1. interstitial fluorine near the interface between amorphous HfO2 and the underlying amorphous InGaZn4O7, 3.3 Å into the amorphous InGaZn4O7 from interface 1, bonded to 1 In + 1 Zn at charge -1, Fermi level at the VBM of amorphous InGaZn4O7, against F2 molecules: HSE06 hybrid DFT (remark: one site in one model; includes a wider rearrangement of the stack; not converged with the cell's size; not checked against measurements) E_form(q = -1) -0.08 eV
2. interstitial H close to the interface of Al2O3 on the In-terminated (001) surface of InAs, 7.1 Å into the InAs from interface 1, the upper cation-terminated (001) face of InAs against Al2O3, bonded to 1 As at charge +1, bonded to 1 In at charge -1, Fermi level at the VBM of InAs, against H2 molecules: HISS (remark: one site in one model; its depth differs with its charge; not checked against measurements) E_form(q = -1) 2.51 eV